First-principles data

LAK ΔSCF on r2SCAN geometries gives an O atom (of a hydroxyl; neighbours In at 2.21 Å (which has 6 O), In at 2.25 Å (5 O); H at 0.977 Å; 0.98 Å from the defect) at interstitial H (charge +1; as a hydroxyl; nearest metals Ga at 2.4 Å, In at 2.6 Å, In at 2.7 Å, In at 2.9 Å and In at 3.0 Å) in amorphous In-Ga-Zn oxide (In:Ga:Zn = 1:2:1) (remark: a learned potential made the glass; without the cell's charged background, about 0.2 eV higher per unit of positive charge) an O 1s core-level binding energy shift relative to the O average in the defect-free film of 0.92 eV.

r2SCAN with semicore states gives a Ga atom (bonded to 5 O at 1.89 to 2.24 Å) in amorphous ternary oxide containing indium and gallium in a mole ratio of 3 to 1 (pristine, quenched model 2) (remark: such values missed their lab check; a learned potential made the glass) a C_Q(⁷¹Ga) of -16.3 MHz.

CCSD(T)//ωB97X-D3(BJ) predicts that the gas-phase dissociative ionization e⁻ + IrMeF → IrF⁺ + CH3 + 2 e⁻ (remark: not checked against measurements; a ground state's spin is unsure) has a thermochemical threshold at 0 K of 12.28 eV.

r2SCAN+rVV10 gives initially clean monoclinic ZrO$_{2}$($\bar{1}$11) with 6.8 × 10¹⁴ O atoms per cm² replaced, each by 2 Br atoms (1.33 nm² supercell) (remark: a rebuilt layer, which a real surface needn't reach; from a provisional projection) an avg. ICOHP(Zr–O) before modification (intact back bonds, lifted surface Zr bound to 4 added Br) of -4.88 eV and a ⟨ICOHP⟩ of intact Zr–O back bonds after modification (lifted surface Zr carrying 4 added Br) of -5.70 eV.